NbVS3Te (P3m1)
functional: DFT (LDA)
calculated electronic band gap: 0.00 eV

Cs2LaBiS4 (P2/m)
functional: DFT (PBEsol)
bulk elastic modulus: 41 GPa

orthorhombic V$_{5}$Mo$_{3}$ (Pmm2)
functional: hybrid DFT (HSE06)
mean density of states in a window of roughly ±0.2 eV centred on E$_{F}$: 0.856 states/eV per atom

rubidium potassium iodide (RbK2I3) (P-3m1, trigonal)
functional: DFT (r2SCAN)
cell volume per atom: 46.6 Å³ per atom

Mg2ScPd2 (C2/m), -0.8% uniaxial strain along [001]
functional: MS-B86bl
mean density of states in a window of roughly ±0.2 eV centred on E$_{F}$: 0.487 states/eV per atom
E(ε) − E(0): 0.397 meV/atom
uniaxial stress (tension positive): -0.307 GPa

monoclinic TaSi$_{3}$Ge$_{4}$ (Pm)
functional: hybrid DFT (HSE06)
remark: doubtful: a missing or small moment may come from starting with too little spin, or none
calculated electronic band gap: 0.00 eV

cubic TiPtCu$_{4}$ (F-43m), +4.5% shear, axes [110] and [001]
functional: DFT (r2SCAN)
calculated electronic band gap: 0.00 eV

orthorhombic Hf$_{2}$PdSi$_{2}$ (Immm), pressurized to 4.5 GPa
functional: DFT (PBEsol)
calculated electronic band gap: 0.00 eV

tetragonal CuScCl$_{4}$ (I-4), keeping the CuInCl$_{4}$ lattice
functional: DFT (LDA)
calculated minimum direct band gap: 2.457 eV

tetragonal Li$_{2}$SnGeS$_{4}$ (I-42m)
functional: DD-r²SCANH
calculated electronic band gap: 2.64 eV

monoclinic CsTlIn$_{2}$I$_{4}$ (P2/m), uniaxial strain ε = +0.5% along [010]
functional: DFT (r2SCAN)
calculated electronic band gap: 2.27 eV

ZnCd3O2S2 (C2)
functional: hybrid DFT (HSE06)
calculated electronic band gap: 1.53 eV